According to r2SCAN meta-GGA, Sr(K) (9-fold site) in KInBr3 (space group P-3, trigonal) (substituted fraction x = 1/8) has a total spin magnetic moment of the cell of 1 μ_B and a largest atomic spin magnetic moment of 0.210 μ_B.
At the r2SCAN+D3(BJ) level, LaGeI (space group P-3m1) shows a DOS near EF (about ±0.2 eV) of 0.314 states/eV per atom.
According to DFT (PBEsol), the (010) surface of Cd3S2Se (space group Fdd2) (6.3 Å film) has an ionisation energy of 5.81 eV.
According to LDA+U, tetragonal BaTiO3 has a calculated largest gap near EF of 2.014 eV and a calculated energy of the lowest unoccupied state relative to the highest occupied state of 2.014 eV. In experiments on BaTiO3 (P4mm), the band gap is 3.3 eV (n-type).
At the r2SCAN meta-GGA level, Si(As) in Ni7GaAs2 (space group I4/mmm, tetragonal) (substituted fraction x = 1/10) shows a lattice constant a of 3.643 Å, a lattice constant c of 18.46 Å, a mean dopant–neighbour distance over the 8 closest atoms of 2.285 Å and a ΔV_atom/V_atom of -0.504 %.
According to HSE06 hybrid DFT, InGa4AsSb4 (space group Cm, monoclinic) has a lattice constant a of 14.34 Å, a unit-cell edge length b of 4.336 Å, a lattice constant c of 10.62 Å, a volumetric mass density of 5.519 g/cc, a mean nearest-neighbour (NN) spacing of 2.604 Å and a lattice parameter β (conventional cell) of 119.5 degrees.
According to r2SCAN+SOC, Zn(Al) (next to 6 Al, 3 Ta and 3 Zr) in Zr3Ta3Al2C4 (space group P3m1, trigonal) (substituted fraction x = 1/6) has a DOS near EF (about ±0.4 eV) of 0.316 states/eV per atom.
At the DFT (PBEsol) level, RbAu3Si (space group R3m) shows a cell volume per atom of 22.7 Å³/atom.
According to N12, Ir substituting for Sr (4-fold site) in SrHfO3 (space group Cmcm) (1 in 8) has a total spin magnetic moment of the cell of 3 μ_B and a largest atomic spin magnetic moment of 2.174 μ_B.
At the r2SCAN meta-GGA level, Cd(Cu) (site 2 of 4) in Pd2AuCu9 (space group P4/mmm, tetragonal) (substituted fraction x = 1/36) shows an energy of substitution of -0.12 eV.
At the rev-vdW-DF2 level, Ru(Ga)^0 (next to 3 Ru and 6 Sc) in ScRuGa (space group P-62m, hexagonal) (27-atom simulation cell) shows a DOS near EF (about ±0.4 eV) of 0.610 states/eV per atom.
According to r2SCAN meta-GGA, Li(i)^0 in RbGeSbBr6 (space group P312, trigonal) (27-atom simulation cell) has a total spin magnetic moment of the cell of 1 μ_B.